First-principles data

According to r²SCAN+rVV10 with HSE06 band edges, Pm-3m HoRh(110) on P3221 SiO2(01-11) (remark: this method failed a lab check: a barrier's change between two metals on one substrate; 4f levels left out) has an electron Schottky barrier of 2.50 eV and a hole Schottky barrier of 5.36 eV.
At the r²SCAN+rVV10 with HSE06 band edges level, monolayer ZrSe3 on Pd(100) (remark: the sheet didn't stay whole; this method failed a lab check: a barrier's change between two contacts, against spectra) shows an electron Schottky barrier of 0.391 eV and a hole Schottky barrier of 0.833 eV.